DFT results

Crystal  Symmetry  System  Functional  Result
hexagonal AgCuAl2O4  P-6m2  -  r²SCAN  electron polaron level below the CBM 0.41 eV; self-trapping energy EST for electrons 0.02 eV; depth of the small electron polaron state localised on silver 0.41 eV
monoclinic TlGaO3  C2/m  -  HSE06  average volume per atom 13.3 Å³/atom
La4Pt6O19  Pn-3  (111) surface  r²SCAN  electron work function 5.33 eV
tetragonal NaSn2F5  P42/nbc  -  DD-RSH-CAM with spin-orbit coupling  theoretical VBM–CBM gap 6.06 eV